First-principles data

We ran r2SCAN+U on Rb$_{2}$Cr$_{2}$O(AsO$_{4}$)$_{2}$ in Pnma and found that its number of electrons in occupied 4p states per As atom is 1.2, its normalized first moment of the occupied As 4p projected density of states about the VBM is -5.77 eV, its number of electrons in occupied 2p states per O atom is 5.0 and its normalized first moment of the occupied O 2p projected density of states about the VBM is -3.54 eV.
We ran r2SCAN on Fe$_{4}$Ni$_{3}$Pt$_{4}$ in Immm and found that its DOS at E$_{F}$ with SOC is 0.71 per eV per atom and its cohesive energy including spin-orbit coupling is 5.00 eV/atom.
We ran r2SCAN on MgIrSn in Pnma (remark: metallic, and in good metals electrons carry most of the heat) and found that its B/G is 2.28, its v$_{l}$ is 4.07 km s⁻¹, its transverse sound velocity is 2.14 km s⁻¹, its mean sound velocity v$_{m}$ is 2.39 km s⁻¹, its Debye characteristic temperature is 260 K and its glass limit of κ$_{lat}$ is 0.62 W/(m·K).
When SrMo(BO3)2 in R-3 is calculated with r2SCAN+U, the in-plane (ab) hole effective mass is 5.5 m0 and the hole effective mass along the c axis is 6.9 m0.